HSE06 at r2SCAN's lattice run on diamond cubic Si, C–F defect pair (C_Si–F_i), charge +1, C1 but nearly Cs symmetry, local vibrational mode: the 2nd highest of 4 finished: harmonic wavenumber (64-site cell, one k-point) = 635 cm-1